Computed values

Q: What does PBEsol give for a LaPd4Sn2(001) slab in P42/mnm, no. 136 (8.5-Å-thick slab)?
A: The calculated band gap is 0.0 eV.

Task: estimate the SCAN result for anti-K2NiF4-type Ca4As2O.
Answer: calculated band gap 1.6 eV

Q: What does HISS+SOC give for an ordered AlP0.8Sb0.2(100) slab in I-4, no. 82 (13.3-Å-thick slab)?
A: The calculated band gap is 1.3 eV.

Task: estimate the vdW-DF2 result for ScZrIn in P63/mmc, no. 194.
Answer: calculated band gap 0.0 eV